DFT results

Crystal & System & Method & Remark & Harmonic wavenumber of the band's lowest mode [cm-1] & Harmonic wavenumber of the band's highest mode [cm-1] \\
\hline
slab of Si(001) with an otherwise unterminated 2×1 surface & band of the bend of SiH bonded to three Si (2 modes per cell) at the reacting site before the step Cl* + H* → HCl(g) (at the two atoms of one dimer (Si-Cl and Si-H)), cell covering 2.4 square nanometres & r2SCAN+rVV10 & - & 608 & 621 \\
amorphous SiO$_2$ with a surface OH density of 4.1 nm⁻² & band of the rock of CH3 bonded to N (mixed with the antisymmetric Si-O stretch of O bonded to two Si; the 3rd highest in wavenumber of 6 such; 6 modes per cell) at the reacting site after the step O-H* + SiMe2(NMe2)2 → O-SiMe(NMe2)2* + CH4, cell covering 1.5 square nanometres & r2SCAN+rVV10 & such values missed their lab check in r2SCAN+rVV10; one small patch, and a learned potential made the glass; the product may have lower forms & 1093 & 1178 \\